Computed values

According to optB88-vdW//rev-vdW-DF2, cyclic C(CHCH₃)CHCHCHCHCH adsorbed on the Ru(0001) surface (remark: the same calculation in rev-vdW-DF2 missed its lab check) has a formation energy ΔE_f with respect to gaseous CH₄ and H₂ of 5.05 eV.
At the transition-state theory on HSE06-D3(BJ)//r2SCAN+rVV10 with a ωB97M-V cluster correction level, the etch step (*Si)GeH3 + H2O(g) → *SiH + GeH3(OH)(g) (H2O breaking the last Ge-Si back bond) on Si(111), with one H on each top Si atom (1.15 nm² cell) (remark: r2SCAN+rVV10 missed its lab check on barriers) shows a log base 10 of the number of barrier crossings per second per open site from the gas at 25 °C and 1 Torr of -28.9, a log base 10 of the number of barrier crossings per second per open site from the gas at 250 °C and 1 Torr of -15.6, a log base 10 of the number of barrier crossings per second per open site from the gas at 600 °C and 1 Torr of -8.4 and a log10 k (k in s⁻¹, reaction from the adsorbed state, 25 °C) of -22.7.
According to r2SCAN on r2SCAN+rVV10 geometries, the adsorbed product of the step O-H* + HfCl4 → O-HfCl3* + HCl on a-Al₂O₃ functionalized with OH at 7.2 groups/nm² (0.90 nm⁻² coverage) (remark: one small patch, and a learned potential made the glass; the surface is metastable, as it has a lower form; the product may have lower forms) has a ΔE_vac relative to the adsorbate-free surface of 1.18 eV.
According to HISS, extra H atom at an interstitial site near the amorphous Al₂O₃/amorphous InGa₃Zn₂O₈ interface (3.0 Å from interface 2 in a-InGa₃Zn₂O₈, bonded to 1 O for q = +1 and to 1 Ga + 1 In for q = -1, E_F at the VBM of a-InGa₃Zn₂O₈, relative to H₂ molecules) (remark: one site in one model; not converged with the cell's size; not checked against measurements) has a formation energy (q = -1) of 5.03 eV.